Simulation summary

Q: What does AM05 give for Cu2NiSn (space group Fm-3m)?
A: The magnetic moment per atom is 0.00 Bohr magnetons per atom.

Task: estimate the optB88-vdW result for cubic VN.
Answer: magnetic moment per atom 0.00 Bohr magnetons per atom